DFT results

When the gas-phase reaction Ru(tmm)(CO)2 + Si(OH)3(Si(OH)3) → Ru(Si(OH)3)2(tmm)(CO)2 (second reactant: a molecular model of an oxygen vacancy, which is an Si-Si bond; surface modeled: silica; tmm: trimethylenemethane) is calculated with PBE0-D3(BJ)//ωB97X-D3(BJ) (remark: not checked against measurements), the reaction enthalpy at 298 K is -176.4 kJ/mol.
We ran PBE0-D3(BJ) on the gas-phase reaction TeH(NHMe) → Te + MeNH2 (remark: not checked against measurements; spin-orbit coupling is treated only roughly) and found that its reaction enthalpy at 298 K is 56.3 kJ/mol and its reaction entropy at 298 K and 1 bar is 114 J/(mol K).
We ran r2SCAN+rVV10//PBE0-D3(BJ) on the gas-phase reaction CH3OH → CH3 + OH and found that its reaction enthalpy at 298 K is 359.5 kJ/mol.
We ran PBE0-D3(BJ)//ωB97X-D3(BJ) on the gas-phase reaction SiCl3(CH2CH2CH3) + SiH(OSiH3)3 → Si(OSiH3)3(SiCl2(CH2CH2CH3)) + HCl (second reactant: a molecular model of a hydride; surface modeled: silica) (remark: not checked against measurements) and found that its reaction enthalpy at 298 K is 90.2 kJ/mol.